Simulation summary

tetragonal NaZn(OH)$_3$ in P4$_2$bc by DFT (r2SCAN) => electron density of states mass 0.45 m_e, effective density of conduction states at 300 K 7.5e+18 per cm³, distance to the next conduction band 1.38 eV, hole mass 30 m_e, hole density of states mass 23 m_e, effective density of valence states at 300 K 2.7e+21 per cm³
orthorhombic Cs$_6$SF$_4$ in Cmcm by r2SCAN+rVV10 => electron density of states mass 0.48 m_e, effective density of conduction states at 300 K 8.4e+18 per cm³, distance to the next conduction band 0.13 eV, hole mass 4.2 m_e, hole density of states mass 7.3 m_e, effective density of valence states at 300 K 5e+20 per cm³
orthorhombic SrLaAuTe$_3$ in Pnma by r2SCAN+rVV10 => electron density of states mass 1.1 m_e, effective density of conduction states at 300 K 3e+19 per cm³, distance to the next conduction band 0.00 eV, hole mass 0.57 m_e, hole density of states mass 0.75 m_e, effective density of valence states at 300 K 1.6e+19 per cm³
monoclinic Li$_3$NdPm$_2$Te$_6$ in C2/m by r2SCAN+rVV10 => electron density of states mass 1.0 m_e, effective density of conduction states at 300 K 2.6e+19 per cm³, distance to the next conduction band 0.39 eV, hole mass 0.52 m_e, hole density of states mass 0.96 m_e, effective density of valence states at 300 K 2.3e+19 per cm³
cubic CdCo$_2$Se$_4$ in Fd$\bar{3}$m by DFT (r2SCAN) => electron density of states mass 1.6 m_e, effective density of conduction states at 300 K 5e+19 per cm³, distance to the next conduction band 0.00 eV, hole mass 2.1 m_e, hole density of states mass 5.5 m_e, effective density of valence states at 300 K 3.2e+20 per cm³
orthorhombic BaCaMgBi$_2$ in Cmc2$_1$ by r2SCAN+rVV10 => electron density of states mass 0.41 m_e, effective density of conduction states at 300 K 6.7e+18 per cm³, distance to the next conduction band 1.11 eV, hole mass 0.24 m_e, hole density of states mass 0.34 m_e, effective density of valence states at 300 K 5e+18 per cm³
Cs2Mg(SeO4)2·6H2O in P21/c by DFT (r2SCAN) => electron density of states mass 0.62 m_e, effective density of conduction states at 300 K 1.2e+19 per cm³, distance to the next conduction band 0.49 eV, hole mass 32 m_e, hole density of states mass 18 m_e, effective density of valence states at 300 K 2e+21 per cm³
monoclinic Na$_2$CoCl$_2$F$_2$ in C2/m by r2SCAN+U => electron density of states mass 16 m_e, effective density of conduction states at 300 K 1.7e+21 per cm³, distance to the next conduction band of its spin 0.63 eV, distance to the conduction bottom of the other spin 1.40 eV, hole mass 11 m_e, hole density of states mass 9.1 m_e